First-principles data

Calculations on the (100) surface of InSn2 (space group P21, no. 4) (film thickness 8.9 Å) with GGA-PBEsol yield a density of states within about 0.2 eV of the Fermi level of 0.410 states/eV per atom. Calculations on neutral germanium on the iodine site (site 2 of 2) in TlGeI3 (space group Cmcm, no. 63) (relative to the pure elements, supercell of 30 atoms) with r²SCAN+rVV10 (remark: doubtful: it includes the strain energy of another functional's geometry) yield a formation energy of 3.34 eV. With WC, we obtain for the (110) surface of ordered Ba0.5Ca0.5 (space group Pm-3m, no. 221) (film thickness 19.6 Å) a work function of 1.08 eV. Calculations on the (001) surface of rutile HfO2 (film thickness 6.4 Å) with LDA yield a calculated band gap of 4.12 eV. Experimentally, bulk HfO2 (monoclinic, P21/c) has a band gap of 5.7 eV. With GGA-PBEsol, we obtain for substitutional nitrogen on the sulfur site (next to 1 Hg and 3 Mg) in ordered Mg0.5Hg0.5S (space group R3m, no. 160) (+1.5% biaxial strain in the (0001) plane (cubic {111}), 25% N substitution) a lattice constant c of 18.12 Å, a mean distance from the doped site to its 4 nearest neighbours of 2.409 Å and a change in volume per atom of -7.423 %. With RPBE, we obtain for the (010) surface of ordered Sc0.8Al0.2N (space group Immm, no. 71) (film thickness 6.7 Å) (remark: doubtful: it includes the strain energy of another functional's geometry) a surface energy of 1.03 J/m². With PET-OMat-S+D3(BJ) (machine-learned potential), we obtain for ordered In0.5Ga0.5S0.25Se0.75 (space group Cm, no. 8) a lowest optical phonon at the zone centre (negative if imaginary) of 41.52 cm⁻¹. With PET-MAD-S 1.6 (machine-learned potential), we obtain for ordered Ni2Ge0.5Si0.5 (space group Pmn21, no. 31) a volume of 11.1 Å³ per atom. With HSE06@PBE, we obtain for the (11-20) surface of CdPbSTe (space group R3m, no. 160) (film thickness 8.4 Å) a calculated smallest direct gap of 2.239 eV. With rVV10, we obtain for the (100) surface of Hf3Ge2 (space group P4/mbm, no. 127) (film thickness 14.2 Å) a density of states within about 0.2 eV of the Fermi level of 0.812 states/eV per atom. Calculations on the (110) surface of TiNbGe4 (space group F222, no. 22) (film thickness 8.7 Å) with GGA-PBE yield a mean distance to the nearest neighbour of 2.608 Å, a distance between the film's outermost nuclei of 7.889 Å and a shortest distance between two atoms of 2.554 Å. Calculations on the (100) surface of ordered Al0.4Ga0.6P (space group I-4m2, no. 119) (film thickness 5.8 Å) with GGA-PBE yield a mean distance to the nearest neighbour of 2.361 Å, a distance between the film's outermost nuclei of 4.320 Å and a shortest distance between two atoms of 2.332 Å. With LDA, we obtain for the (11-20) surface of ordered In0.8Al0.2P0.6As0.4 (space group R3m, no. 160) (film thickness 4.1 Å) an ionization potential of 5.56 eV. With r²SCAN, we obtain for substitutional scandium on the hafnium site in ordered BaHf0.5Zr0.5O3 (space group P4/mmm, no. 123) (sublattice concentration 1/4) (remark: doubtful) a substitution energy of 2.98 eV. Calculations on a two-dimensional structure of HgGeBr6 with PBE+D3 yield an ionization potential of 6.76 eV. Calculations on the (110) surface of W6Mo (space group C2/m, no. 12) (film thickness 4.3 Å) with r²SCAN+SOC yield a work function of 4.64 eV. With PBE+D3(BJ), we obtain for a two-dimensional structure of ordered HfS0.5Se0.5Te (space group Cm, no. 8) (number of layers: 2) (remark: doubtful) a density of states within about 0.2 eV of the Fermi level of 0.151 states/eV per atom. With r²SCAN+rVV10, we obtain for a (001)-cut slab of Fe3Ni2 (~13 Å slab cut parallel to {100} of the tetragonal parent structure, with Pt occupying the outermost Ni sites) a net magnetic moment of 1.96 μB per atom. With B3LYP, we obtain for MgNiO2 (space group C2/m, no. 12) a calculated widest gap near the Fermi level of 3.486 eV, a calculated gap between filled and empty levels of 3.486 eV and a largest spin moment on one atom of 1.708 μB. Calculations on ordered Ga0.5Al2.5N2As (space group P3m1, no. 156) with GGA-PBE yield a density of states within about 0.4 eV of the Fermi level of 0.127 states/eV per atom. With GGA-PBE, we obtain for Au2InSnBi2 (space group R3m, no. 160) a density of states within about 0.4 eV of the Fermi level of 0.421 states/eV per atom. With PET-OMat-S+D3(BJ) (machine-learned potential), we obtain for a sheet of InGa7Se8 a formation energy of -0.48 eV per atom. Calculations on the (11-20) surface of ordered Si0.5Ge0.5 (space group P-6m2, no. 187) (H-capped slab of thickness 11.7 Å) with PET-MAD-S 1.6 (machine-learned potential) yield a surface energy relative to the bulk and H2 molecules of 0.337 J/m². With GGA-PBE, we obtain for ordered Si1.5Ge0.5N2O (space group P1, no. 1) a volume of 12.6 Å³ per atom. Calculations on neutral vanadium on the yttrium site in wakefieldite (YVO4) (36 atoms/cell) with GGA-PBE yield a net spin moment of the cell of 2 μB and a largest spin moment on one atom of 1.821 μB. With GGA-PBE, we obtain for the neutral indium vacancy (site 1 of 3) in Sc3In3GaN7 (space group Cm, no. 8) (relative to the pure elements, supercell of 42 atoms) (remark: doubtful: it includes the strain energy of another functional's geometry) a formation energy of 3.69 eV. With MACE-MPA-0 (machine-learned potential), we obtain for FeCoSi4 (space group R-3m, no. 166) a volume of 13.0 Å³ per atom. With GGA-PBEsol, we obtain for the neutral zinc vacancy (site 3 of 5) in ordered Mg0.125Cd0.25Zn0.625O (space group P3m1, no. 156) (48 atoms/cell) (remark: doubtful: the moment doesn't fit the electron count, so bands are partly filled on this k-mesh) a net spin moment of the cell of 1.135 μB and a largest spin moment on one atom of 0.262 μB. With r²SCAN+rVV10, we obtain for the neutral antimony vacancy (site 1 of 2) in GeBi2Sb2Te7 (space group P3m1, no. 156) (relative to the pure elements, supercell of 36 atoms) (remark: doubtful: it includes the strain energy of another functional's geometry) a formation energy of 2.36 eV. With MACE-MPA-0 (machine-learned potential), we obtain for ordered YSc0.5Al2.5N4 (space group P1, no. 1) a transverse speed of sound in a polycrystal of 3.990 km/s and an elastic Debye temperature of 578.1 K. With PET-OMAD-S (machine-learned potential), we obtain for In4GaAlAs6 (space group Cm, no. 8) a bulk modulus of 57 GPa. With GGA-PBEsol, we obtain for the (0001) surface of SnGe (space group R-3m) (7.2 Å film, hydrogen-capped) a surface energy relative to the bulk and H2 molecules of 0.467 J/m².